Calculated properties

crystal  symmetry  system  theory  remark  result
Sn₃Pb₇  C2/m  -1% biaxial strain in the (001) plane  r2SCAN meta-GGA  without LO-TO splitting  highest zone-center phonon 75 cm-1
Ag₂PtHf  I4/mmm  -  DFT (PBEsol)  without LO-TO splitting  highest zone-center phonon 174 cm-1
TiHf₃Se₅Te₃  P3m1  at 8 GPa  BEEF-vdW  -  density of states within about 0.4 eV of the Fermi level 0.315 states/eV per atom
InKC₂O₆  R3̄  +1.6% biaxial strain in the (0001) plane  TM  -  energy relative to the unstrained cell 1.904 meV/atom; mean in-plane stress, positive in tension 1.568 GPa
half-Heusler TiIrAs  F-43m  -  optB88-vdW  -  calculated band gap 0.79 eV
SbAsN₆  R3  +0.5% uniaxial strain along [11-20]  r2SCAN meta-GGA  -  calculated band gap 1.04 eV
Cu₃RuTi₄  P4mm  -  DFT (PBEsol)  -  density of states within about 0.2 eV of the Fermi level 0.880 states/eV per atom; shear modulus (Hill average) 56.11 GPa; Young's modulus (Hill average) 150.2 GPa; elastic constant C11 255.2 GPa; elastic constant C12 76.66 GPa; elastic constant C13 135.6 GPa
Ba₂SeH₂  I4/mmm  -  r2SCAN meta-GGA  -  calculated smallest direct gap 2.513 eV
ScRhCu4  F-43m  on the lattice of TiRhCu4  DFT (PBEsol)  -  electron-phonon coupling constant λ 0.259; electrons' mean free path at 300 K 6.657 nm
Al₅RhW₄  P4/m  on the lattice of Ru4RhAl5  WC  -  density of states within about 0.2 eV of the Fermi level 0.570 states/eV per atom
CdK₂O₂  I4/mmm  -  mBEEF  doubtful  hole mass (harmonic mean over directions) 2.938 m_e
BiCa₂Au₂Sb  P4̄m2  -  HSEsol  -  calculated band gap 0.00 eV